First-principles data

LAK gives CsCl-type HfRu (+3% axial strain along [111] at fixed cross-section) a theoretical VBM–CBM gap of 0.00 eV.
r2SCAN+D3(BJ) gives C₂₈H₂₄N₂O₄S₄ [P1̄] (at p = 2 GPa) a theoretical VBM–CBM gap of 0.98 eV.
r2SCAN predicts that titanite-type CaGe₂O₅ [C2/c] (-2.4% (100) biaxial strain) has a theoretical VBM–CBM gap of 3.84 eV.
r2SCAN+D3(BJ) gives Nb2Mo2S7Se [P3m1] a theoretical VBM–CBM gap of 0.00 eV.
HSE06 predicts that LuSbO₄ [I4₁/amd] (with the lattice vectors of LuVO₄) (remark: doubtful: two programs disagree under PBEsol) has a theoretical VBM–CBM gap of 4.53 eV.
N12-SX gives BaHgAsF [P4/nmm] (at 3 GPa) a theoretical VBM–CBM gap of 0.00 eV.
LDA gives ZrTiTe4 [P2/m] (-2.4% biaxial strain in the (100) plane) a theoretical VBM–CBM gap of 0.00 eV.
BEEF-vdW predicts that Li₈Cu [I4/mmm] has a theoretical VBM–CBM gap of 0.00 eV.
HSE06 gives PbZn₃SSe₃ [Pmm2] (+1% [010] uniaxial strain) a theoretical VBM–CBM gap of 1.41 eV.
r2SCAN gives Zr₄TiC₄ [I4/m] a theoretical VBM–CBM gap of 0.00 eV.
r2SCAN+rVV10 gives beta-tin selenide a theoretical VBM–CBM gap of 0.29 eV. Experiment gives SnSe (Pnma) a band gap of 0.92 eV (single crystal, grown by chemical vapour transport).
HSEsol predicts that Fr₄K₂ICl₅ [P3̄m1] (at p = 2 GPa) has a theoretical VBM–CBM gap of 4.34 eV.
evGW0@r2SCAN gives wolframite-type scandium tantalate [P2/c] (+2.4% axial strain along [010] at fixed cross-section) a theoretical VBM–CBM gap of 6.36 eV.
HSE06 predicts that Ca₂BiI [R3̄m] (P2/m-ordered, unlike-pair fraction 50%) has a theoretical VBM–CBM gap of 1.68 eV.
PBEsol predicts that KAlHfTiO₆ [F4̄3m] has a theoretical VBM–CBM gap of 0.00 eV.
TPSS gives SrLaScO₄ [I4mm] a theoretical VBM–CBM gap of 3.45 eV.
MS-PBEl predicts that Nb3TaTi4 [P4/mmm] (on the lattice of Nb3TaMo4) has a theoretical VBM–CBM gap of 0.00 eV.
SCAN0 predicts that ordered In₀.₇₅Ga₀.₂₅N [R3̄m] has a theoretical VBM–CBM gap of 2.34 eV.
HSE06 predicts that Ge₃AsO₄F₃ [R3] (at p = 4 GPa) has a theoretical VBM–CBM gap of 4.75 eV.
rev-vdW-DF2 gives Bi₂Sb₂STe₅ [P2/m] (+1.5% (001) biaxial strain) a theoretical VBM–CBM gap of 0.00 eV.
HSE06 predicts that Na2ZrSeO6 [R-3] (+2% biaxial strain in the (0001) plane) has a theoretical VBM–CBM gap of 3.55 eV.
HSE06 gives Hg₄Zn₄SeSTe₆ [P1] a theoretical VBM–CBM gap of 0.67 eV.
OFR2 gives Mo₂Al₃ [I4/mmm] ((001)-plane biaxial strain: +2.4%, cell clamped out of plane) a theoretical VBM–CBM gap of 0.00 eV.
HSE06 predicts that Ca₂B₂SiO₇ [P4̄2₁m] has a theoretical VBM–CBM gap of 7.70 eV.